First-principles data

trigonal CsLiTiBr6 (space group P312) / r2SCAN+rVV10 / electron mass (in the ab plane) 5.1 m_e / electron mass (along c) 40 m_e
monoclinic YP5O14 (space group C2/c) / r²SCAN / r2SCAN gap without the coupling 6.30 eV